Computed values

Formula	Space group	System	Method	Remark	Result
SrZn2In	R3m	neutral Zn vacancy (6-fold site), 32-atom cell	r²SCAN	-	electronic density of states near the Fermi level (within about 0.4 eV) 0.471 states/eV per atom
lanthanum platinum copper germanide (La2PtCuGe4)	C2	Zr incorporated on the La sublattice (ZrLa) (next to 4 Cu, 10 Ge and 1 Pt), site fraction 1/8	AM05	doubtful: it includes the strain energy of another functional's geometry	substitution energy 2.1 eV